{"formula": "rhombohedral Cu₂CdGe₃S₈", "sg": "R3̄m", "xc": "HSE06", "theoretical E_gap [eV]": 0.99}
{"formula": "wurtzite InSb", "xc": "HSE06", "theoretical E_gap [eV]": 0.37, "measured": "InSb (ZnS type, F-43m): band gap = 0.17 eV (298 K)"}
{"formula": "triclinic CsKPtTe₂Se", "sg": "P1̄", "xc": "HSE06", "theoretical E_gap [eV]": 1.59}
{"formula": "rhombohedral GaAlS₂", "sg": "R3m", "xc": "HSE06", "theoretical E_gap [eV]": 2.11}